DFT results

bcc Fe, point defect Mn_Fe, 1 out of 32 | GGA-PBEsol | lattice constant a 2.786 Å | mean distance from the doped site to its 8 nearest neighbours 2.404 Å | change in volume per atom -0.057 %
GaAlNAs [R3m, #160] | r²SCAN+rVV10 | density of states within about 0.2 eV of the Fermi level 0.127 states/eV per atom